First-principles data

| formula | system | method | remark | initial-state O 1s binding-energy shift (relative to its element's mean in the defect-free film) [eV] | initial-state O 1s binding-energy shift (relative to the same atom without the defect) [eV] |
|---|---|---|---|---|---|
| a-InGaZnO4 at a low density of 4.75 g/cm³ | O atom (bonded to 2 In and 2 Zn; 2.78 Å from the defect) at an O vacancy (charge 0; the missing O was bonded to 1 In and 3 Zn; nearest metals Zn at 1.6 Å, In at 1.6 Å, Zn at 2.3 Å, Zn at 3.0 Å and Zn at 3.1 Å) | r²SCAN | not checked against measurements; a learned potential made the glass; includes a lasting rearrangement of the glass; with the core hole its sign may differ | 0.18 | 0.07 |
| amorphous In-Ga-O with In:Ga = 3:1 | O atom (bonded to 3 In; 2.54 Å from the defect) at an O vacancy holding one H (charge -1; as H on metal; the missing O was bonded to 4 In; nearest metals Ga at 1.6 Å, In at 2.2 Å, In at 2.3 Å, In at 2.6 Å and In at 3.7 Å) | r²SCAN | not checked against measurements; a learned potential made the glass; it may ionize in a larger cell; metals trap two of the electrons, and in HSE06 such forms are almost never as stable as charge +1; without the cell's charged background, about 0.2 eV higher per unit of positive charge; with the core hole its sign may differ | 0.00 | 0.30 |
| amorphous In-Ga-Zn-O (In:Ga:Zn = 1:3:2) | O atom (bonded to 1 In, 1 Ga and 1 Zn; 2.63 Å from the defect) at an O vacancy holding one H (charge -1; as H on metal; the missing O was bonded to 1 In, 1 Ga and 2 Zn; nearest metals Zn at 1.4 Å, Ga at 1.6 Å, Zn at 2.3 Å, In at 2.4 Å and Ga at 3.4 Å) | r²SCAN | not checked against measurements; a learned potential made the glass; it may ionize in a larger cell; metals trap two of the electrons, and in HSE06 such forms are almost never as stable as charge +1; without the cell's charged background, about 0.2 eV higher per unit of positive charge; with the core hole its sign may differ | -0.15 | 0.29 |
| amorphous In-Ga-Zn-O (In:Ga:Zn = 1:3:6) | O atom (bonded to 2 Ga and 2 Zn; 3.80 Å from the defect) at interstitial H (charge -1; as H on metal; nearest metals Ga at 1.7 Å, Zn at 1.8 Å, Ga at 2.2 Å, Ga at 2.6 Å and In at 3.5 Å) | r²SCAN | not checked against measurements; a learned potential made the glass; usually not the lowest form at this charge; without the cell's charged background, about 0.2 eV higher per unit of positive charge; with the core hole its sign may differ | 0.32 | -0.14 |
| amorphous Ga-Zn-O with Ga:Zn = 1:5 | O atom (bonded to 1 Ga and 2 Zn; 3.60 Å from the defect) at interstitial H (charge +1; as a hydroxyl; nearest metals Zn at 2.4 Å, Zn at 2.4 Å, Zn at 2.6 Å, Zn at 2.8 Å and Zn at 2.8 Å) | r²SCAN | not checked against measurements; a learned potential made the glass; includes a lasting rearrangement of the glass; without the cell's charged background, about 0.2 eV higher per unit of positive charge; with the core hole its sign may differ | -0.35 | -0.08 |
| amorphous In-Zn-O with In:Zn = 1:2 | O atom (bonded to 3 In and 1 Zn; 2.72 Å from the defect) at interstitial H (charge +1; as a hydroxyl; nearest metals Zn at 2.3 Å, Zn at 2.4 Å, In at 2.4 Å, Zn at 2.4 Å and In at 2.8 Å) | r²SCAN | not checked against measurements; a learned potential made the glass; without the cell's charged background, about 0.2 eV higher per unit of positive charge; with the core hole its sign may differ | 0.26 | 0.09 |
| amorphous In-Ga-Zn-O (In:Ga:Zn = 4:2:3) | O atom (bonded to 4 Zn; 3.81 Å from the defect) at an O vacancy (charge +2; the missing O was bonded to 1 In, 1 Ga and 2 Zn; nearest metals Zn at 2.3 Å, Zn at 2.3 Å, Ga at 2.9 Å, Ga at 3.2 Å and In at 3.7 Å) | r²SCAN | not checked against measurements; a learned potential made the glass; includes a lasting rearrangement of the glass; without the cell's charged background, about 0.2 eV higher per unit of positive charge; with the core hole its sign may differ | -0.02 | -0.18 |
| amorphous In-Ga-Zn oxide (In:Ga:Zn = 10:1:1) | O atom (bonded to 2 In and 1 Ga; 3.18 Å from the defect) at an O vacancy (charge 0; the missing O was bonded to 3 In; nearest metals In at 1.4 Å, In at 2.1 Å, In at 2.2 Å, In at 3.2 Å and In at 3.6 Å) | r²SCAN | not checked against measurements; a learned potential made the glass; with the core hole its sign may differ | -0.09 | -0.24 |
| amorphous In-Ga-O with In:Ga = 1:1 | O atom (bonded to 1 In and 2 Ga; 3.63 Å from the defect) at interstitial H (charge -1; as a hydroxyl; nearest metals In at 2.7 Å, In at 2.7 Å, Ga at 2.9 Å, In at 3.0 Å and In at 3.0 Å) | r²SCAN | not checked against measurements; a learned potential made the glass; metals trap two of the electrons, and in HSE06 such forms are almost never as stable as charge +1; without the cell's charged background, about 0.2 eV higher per unit of positive charge; with the core hole its sign may differ | 0.06 | 0.12 |
| amorphous In-Ga-Zn-O (In:Ga:Zn = 2:1:1) | O atom (bonded to 3 In and 1 Ga; 2.86 Å from the defect) at an O vacancy (charge 0; the missing O was bonded to 1 In, 1 Ga and 1 Zn; nearest metals Ga at 1.5 Å, In at 1.9 Å, Zn at 2.5 Å, Ga at 3.4 Å and Zn at 3.5 Å) | r²SCAN | not checked against measurements; a learned potential made the glass; with the core hole its sign may differ | 0.30 | -0.17 |
| amorphous In-Ga-Zn-O (In:Ga:Zn = 1:2:1) | O atom (bonded to 2 In and 2 Ga; 2.53 Å from the defect) at interstitial H (charge -1; as H on metal; nearest metals Zn at 1.6 Å, Ga at 1.8 Å, In at 3.1 Å, Ga at 3.2 Å and Ga at 3.2 Å) | r²SCAN | not checked against measurements; a learned potential made the glass; usually not the lowest form at this charge; without the cell's charged background, about 0.2 eV higher per unit of positive charge; with the core hole its sign may differ | -0.39 | -0.27 |
| amorphous Ga-Zn-O with Ga:Zn = 2:1 | O atom (bonded to 3 Ga; 3.65 Å from the defect) at interstitial H (charge +1; as a hydroxyl; nearest metals Ga at 2.4 Å, Zn at 2.5 Å, Zn at 2.5 Å, Ga at 2.7 Å and Ga at 2.8 Å) | r²SCAN | not checked against measurements; a learned potential made the glass; without the cell's charged background, about 0.2 eV higher per unit of positive charge; with the core hole its sign may differ | -0.20 | 0.03 |
| amorphous In-Ga-Zn-O (In:Ga:Zn = 5:1:3) | O atom (bonded to 2 In, 1 Ga and 1 Zn; 3.60 Å from the defect) at interstitial H (charge -1; as a hydroxyl; nearest metals Ga at 2.4 Å, Ga at 2.6 Å, Zn at 2.6 Å, In at 2.7 Å and In at 2.8 Å) | r²SCAN | not checked against measurements; a learned potential made the glass; it may ionize in a larger cell; metals trap two of the electrons, and in HSE06 such forms are almost never as stable as charge +1; includes a lasting rearrangement of the glass; without the cell's charged background, about 0.2 eV higher per unit of positive charge; with the core hole its sign may differ | 0.62 | -0.27 |
| amorphous In-Ga-Zn-O (In:Ga:Zn = 2:3:1) | O atom (of a hydroxyl; neighbours In at 2.14 Å (which has 5 O), In at 2.31 Å (6 O), In at 2.38 Å (6 O); H at 0.977 Å; 0.98 Å from the defect) at an O vacancy holding two H (charge +2; as one H on metal and a hydroxyl; the missing O was bonded to 2 In, 1 Ga and 1 Zn; nearest metals Ga at 1.8 Å, In at 2.2 Å, Zn at 2.5 Å, In at 2.5 Å and In at 3.6 Å) | r²SCAN | not checked against measurements; a learned potential made the glass; without the cell's charged background, about 0.2 eV higher per unit of positive charge; with the core hole its sign may differ | 1.02 | 1.76 |
| amorphous In-Zn-O with In:Zn = 1:5 | O atom (bonded to 1 In and 3 Zn; 3.60 Å from the defect) at an O vacancy holding one H (charge -1; as H on metal; the missing O was bonded to 1 In and 3 Zn; nearest metals Zn at 1.8 Å, Zn at 2.2 Å, In at 2.3 Å, Zn at 2.5 Å and Zn at 3.1 Å) | r²SCAN | not checked against measurements; a learned potential made the glass; it may ionize in a larger cell; metals trap two of the electrons, and in HSE06 such forms are almost never as stable as charge +1; without the cell's charged background, about 0.2 eV higher per unit of positive charge; with the core hole its sign may differ | 0.40 | -0.10 |
| amorphous-phase Ga2O3 | O atom (bonded to 3 Ga; 2.86 Å from the defect) at interstitial H (charge -1; as H on metal; nearest metals Ga at 1.6 Å, Ga at 2.4 Å, Ga at 2.6 Å, Ga at 2.9 Å and Ga at 2.9 Å) | r²SCAN | not checked against measurements; a learned potential made the glass; the structure isn't a minimum in HSE06; usually not the lowest form at this charge; without the cell's charged background, about 0.2 eV higher per unit of positive charge; with the core hole its sign may differ | -0.58 | 0.00 |
| amorphous In-Ga-Zn-O (In:Ga:Zn = 4:1:1) | O atom (bonded to 2 In and 1 Ga; 2.99 Å from the defect) at an O vacancy (charge 0; the missing O was bonded to 4 In; nearest metals In at 1.7 Å, In at 1.9 Å, In at 2.4 Å, In at 2.7 Å and In at 3.5 Å) | r²SCAN | not checked against measurements; a learned potential made the glass; with the core hole its sign may differ | -0.02 | 0.00 |
| amorphous In-Ga-Zn-O (In:Ga:Zn = 2:1:2) | O atom (bonded to 1 In, 1 Ga and 1 Zn; 3.44 Å from the defect) at an O vacancy holding one H (charge +1; as H on metal; the missing O was bonded to 2 In and 2 Zn; nearest metals In at 2.1 Å, In at 2.3 Å, Zn at 2.5 Å, Zn at 3.1 Å and In at 3.7 Å) | r²SCAN | not checked against measurements; a learned potential made the glass; without the cell's charged background, about 0.2 eV higher per unit of positive charge; with the core hole its sign may differ | -0.04 | 0.16 |
| amorphous In-Zn-O with In:Zn = 2:1 | O atom (bonded to 3 In; 2.70 Å from the defect) at an O vacancy (charge 0; the missing O was bonded to 3 In and 1 Zn; nearest metals In at 1.7 Å, Zn at 1.8 Å, In at 2.2 Å, In at 3.0 Å and In at 3.3 Å) | r²SCAN | not checked against measurements; a learned potential made the glass; it may ionize in a larger cell; with the core hole its sign may differ | 0.06 | 0.26 |
| amorphous In-Ga-Zn-O (In:Ga:Zn = 2:2:1) | O atom (bonded to 2 In, 1 Ga and 1 Zn; 2.51 Å from the defect) at interstitial H (charge -1; as H on metal; nearest metals In at 1.9 Å, In at 2.0 Å, Ga at 2.8 Å, Ga at 3.0 Å and In at 3.3 Å) | r²SCAN | not checked against measurements; a learned potential made the glass; usually not the lowest form at this charge; without the cell's charged background, about 0.2 eV higher per unit of positive charge; with the core hole its sign may differ | -0.35 | -0.12 |
| amorphous In-Ga-Zn-O (In:Ga:Zn = 1:1:2) | O atom (bonded to 1 In and 3 Zn; 3.74 Å from the defect) at an O vacancy holding two H (charge 0; as two H on metals; the missing O was bonded to 1 In and 3 Zn; nearest metals Zn at 1.8 Å, In at 2.1 Å, Zn at 2.1 Å, Zn at 2.6 Å and Zn at 3.5 Å) | r²SCAN | not checked against measurements; a learned potential made the glass; with the core hole its sign may differ | 0.16 | 0.14 |
| amorphous In-Ga-Zn oxide (In:Ga:Zn = 5:1:6) | O atom (bonded to 1 In and 3 Zn; 2.98 Å from the defect) at interstitial H (charge -1; as a hydroxyl; nearest metals Zn at 2.4 Å, Zn at 2.5 Å, In at 2.5 Å, Zn at 2.5 Å and In at 2.9 Å) | r²SCAN | not checked against measurements; a learned potential made the glass; metals trap two of the electrons, and in HSE06 such forms are almost never as stable as charge +1; includes a lasting rearrangement of the glass; without the cell's charged background, about 0.2 eV higher per unit of positive charge; with the core hole its sign may differ | -0.14 | -0.40 |
| amorphous In-Ga-Zn oxide (In:Ga:Zn = 2:1:3) | O atom (bonded to 2 In and 1 Zn; to 3 In and 1 Zn without the defect; 3.04 Å from the defect) at an O vacancy holding one H (charge +1; as H on metal; the missing O was bonded to 1 In and 2 Zn; nearest metals Zn at 2.0 Å, Zn at 2.2 Å, In at 2.5 Å, Zn at 3.0 Å and In at 3.1 Å) | r²SCAN | not checked against measurements; a learned potential made the glass; without the cell's charged background, about 0.2 eV higher per unit of positive charge; with the core hole its sign may differ | 0.31 | 0.08 |
| amorphous In-Ga-Zn-O (In:Ga:Zn = 1:4:1) | O atom (bonded to 3 Ga; 3.75 Å from the defect) at interstitial H (charge +1; as a hydroxyl; nearest metals Ga at 2.5 Å, Ga at 2.5 Å, Ga at 2.7 Å, Ga at 2.7 Å and Ga at 2.8 Å) | r²SCAN | not checked against measurements; a learned potential made the glass; without the cell's charged background, about 0.2 eV higher per unit of positive charge; with the core hole its sign may differ | -0.65 | 0.21 |